DFT results

Cr1 Cu2 S8 Ti3 (R-3m, no. 166), neutral chromium on the titanium site, 28-atom cell by DFT-HSE06 (remark: not the ground state; doubtful) => near-E<sub>F</sub> spin polarization -55.54 %, net spin magnetization integrated over the cell 8.021 Bohr magnetons
O4 Sn2 Ti1 (P4<sub>2</sub>/mbc, no. 135) by DFT-HSE06 (remark: doubtful: it includes the strain energy of another functional's geometry) => ΔE<sub>f</sub> -2.1 eV/atom
Ti3Cu2Al4 (C2/m), (001) surface, 6.8 Å film by DFT (LDA) => density of states N(E) averaged over approximately E<sub>F</sub> ± 0.2 eV 0.815 states/eV per atom
Hf1 Nb1 O4 (P-42<sub>1</sub>m, no. 113), nitrogen on the oxygen site (next to 2 Hf and 1 Nb), 1 in 16 by DFT-PBEsol => substitution energy E<sub>sub</sub> 2.4 eV
Y2Pd3ZnSi4 (P-4m2), Fe substituting for Pd (5-fold site), 1 in 12 by DFT-HSE06 => substitution energy E<sub>sub</sub> 2.0 eV
alpha-silicon nitride, sodium on the silicon site (site 2 of 2), 1 in 24 by MS1 => net spin magnetization integrated over the cell 3 Bohr magnetons, largest single-site spin moment (m<sub>max</sub>) 0.500 Bohr magnetons
Co1 Ge1 Te1 (Pbca, no. 61) by DFT-HSE06 (remark: doubtful: the k-points may have missed a band edge, or a crossing of bands) => calculated band gap E<sub>g</sub> 0.9 eV [expt.: band gap = 0.6 eV (orthorhombic, approximate)]
Ga6AlN3P4 (R3m), neutral P vacancy (site 1 of 4), 42-atom cell, from the pure elements by DFT (LDA) (remark: doubtful: it includes the strain energy of another functional's geometry) => E<sub>f</sub> 2.4 eV